compound & symmetry & case & method & remark & heat of formation [eV per atom] & observed \\
\hline
Hf$_3$TiBi$_2$As$_2$ & P-3m1 & P-3m1 order with 50% unlike pairs & r²SCAN+SOC & doubtful: it includes the strain energy of another functional's geometry & -0.7 & - \\
C4H6N2O2Ge & Pmmn & - & r2SCAN & doubtful: it includes the strain energy of another functional's geometry & -0.4 & - \\
antimony oxychloride (SbOCl) & P4/nmm & - & HSE06 & doubtful: it includes the strain energy of another functional's geometry & -1.1 & SbOCl (P21/c): formation enthalpy = -91 kcal/mol, or -1.32 eV/atom (298 K) \\
HfNb3C3Si & R3m & - & HSE06 & - & -0.7 & - \\
La5As4Bi & I4/mmm & - & PET-OMat-S (machine-learned potential) & - & -1.4 & - \\
Hf$_4$TiSe$_8$Te$_2$ & P3m1 & - & vdW-DF-C09 & doubtful: it includes the strain energy of another functional's geometry & -1.2 & - \\
Ga$_4$AlInN$_6$ & R3 & - & PET-OMat-S+D3(BJ) (machine-learned potential) & - & -0.7 & - \\
Ag$_3$CuRu$_2$ & Amm2 & - & PBEsol & - & 0.6 & - \\
Zn$_2$GeSiAs$_4$ & P1 & - & BEEF-vdW & doubtful: it includes the strain energy of another functional's geometry & -0.1 & - \\
BaCa$_2$Ga$_4$ & Immm & - & LDA & doubtful: it includes the strain energy of another functional's geometry & -0.5 & - \\
Mo$_3$Se$_2$Te$_4$ & P-6m2 & - & r²SCAN+rVV10 & - & -0.4 & - \\
MgZr$_2$N & C2/m & - & HSE06 & doubtful: it includes the strain energy of another functional's geometry & -1.0 & - \\
SrSnS$_2$ & R-3m & - & HSE06 & doubtful: it includes the strain energy of another functional's geometry & -1.3 & - \\
GdYP$_2$ & R-3m & - & PBEsol & - & -1.7 & - \\
Ag2CdGeTe3S & Cm & Cm order with 50% unlike pairs & HSE06 & - & -0.3 & - \\
KZr3O6 & Cm & - & SCAN & doubtful: it includes the strain energy of another functional's geometry & -3.3 & - \\
Mo$_2$TaVSe$_8$ & Pmm2 & - & r2SCAN & doubtful: it includes the strain energy of another functional's geometry & -0.8 & - \\
Ta3WSe8 & R-3m & - & rev-vdW-DF2 & - & -0.7 & - \\
ordered Ba$_{0.5}$Sr$_{0.5}$Cd & R3m & - & HSE06 & - & -0.2 & - \\
Ba$_2$OsCoO$_6$ & Fm-3m & - & r2SCAN & not the ground state; doubtful: the cell isn't fully relaxed & -2.1 & - \\
Sc6ZrNb & Pmm2 & - & MACE-MPA-0 (machine-learned potential) & - & 0.0 & - \\
Ag$_2$InAsTe$_4$ & I-4 & - & PBEsol & - & 0.0 & - \\
Ta$_2$WS$_4$Te$_2$ & P3m1 & - & r²SCAN+D3(BJ) & - & -0.8 & - \\
Hf$_3$Co$_4$Ge$_4$ & Immm & - & PBEsol & - & -0.7 & - \\